Simulation summary

crystal & symmetry & system & theory & remark & result & expt. \\
\hline
ZrTi2FeNi2 & P21/m & (010) surface, 6.2 Å film & GGA-PBEsol & doubtful & mean nearest-neighbour distance 2.454 Å; z_max − z_min of the slab's atomic positions 4.610 Å; shortest nearest-neighbor distance 2.389 Å & - \\
potassium tantalum niobium oxide K2TaNbO6 & P4/mmm & - & GW (G0W0 from PBE) & - & theoretical VBM–CBM gap 2.85 eV & KTa0.5Nb0.5O3 (alloy): band gap = 3.6 eV \\
magnesium indium aluminum oxide MgInAlO4 & R3m & (11-20) face, thickness t = 4.9 Å & GGA-PBEsol & - & theoretical minimum direct band gap 1.729 eV & - \\
RbAg2I3 & Cmcm & - & GGA-PBEsol & - & volume per atom 37.2 Å³ per atom & - \\
Ti2SiGeO8 & Immm & - & WC & - & enthalpy of formation -2.69 eV/atom & - \\
ordered Sn0.25Si0.25Ge0.5 (100) & Pmn21 & hydrogen-terminated film, 6.2 Å thick & r²SCAN & - & CBM depth below vacuum 3.18 eV & - \\
Y2C2IBr & - & 2D form & LDA & - & near-Fermi-level density of states (DOS, window half-width ≈ 0.4 eV) 0.262 states/eV per atom & - \\
ordered Al0.5Ga0.5As (010) & Cm & thickness t = 9.9 Å & LDA & - & mean nearest-neighbour distance 2.418 Å; z_max − z_min of the slab's atomic positions 8.360 Å; shortest nearest-neighbor distance 2.386 Å & - \\
hafnium tantalum carbide HfTa2C3 & Cmcm & (001) face, thickness t = 9.0 Å & GGA-PBEsol & - & work function 3.51 eV & - \\
NiPdGeSi (010) & P21/m & thickness t = 5.2 Å & PET-OMat-S (machine-learned potential) & - & specific surface energy 1.21 J/m2 & - \\
Si5C3Sn2 & Cm & - & MACE-MPA-0 (machine-learned potential) & - & bulk modulus B 37 GPa & - \\
W5Mo2 & Fmmm & - & r²SCAN & - & near-Fermi-level density of states (DOS, window half-width ≈ 0.2 eV) 0.441 states/eV per atom & - \\